First-principles data

- threefold-coordinated Si atom bonded to two N and one O, close to the Si2N2O/Si(001) interface, 3.4 Å into the amorphous Si2N2O from interface 2, total charge 0, reaction: Si• + HF → Si-F + H: HSE (remark: one path at one site in one model; an end point may not be fully relaxed; not checked against measurements) ΔE_rxn (separated reactants → separated products) 0.10 eV
- dangling bond on a germanium atom with two Ge and one O nearest neighbors, in the vicinity of the HfO2/Ge(001) interface, 0.4 Å into the Ge from interface 2, the lower (001) face of Ge against HfO2, total charge 0, reaction: Ge-H + HF → Ge-F + H2: RPBE (remark: one path at one site in one model; an end point may not be fully relaxed; may include a change elsewhere in the stack; not checked against measurements) ΔE_rxn (separated reactants → separated products) 0.16 eV